crystal  symmetry  functional  result
YV$_{2}$Co$_{10}$  Immm, No. 71  DFT (r2SCAN)  resistivity times mean free path along worst axis 22.3 ×10⁻¹⁶ Ω m²; spin polarisation of current 24 %
CaScZn4  Pmmm  DFT (r2SCAN)  resistivity times mean free path along worst axis 21.0 ×10⁻¹⁶ Ω m²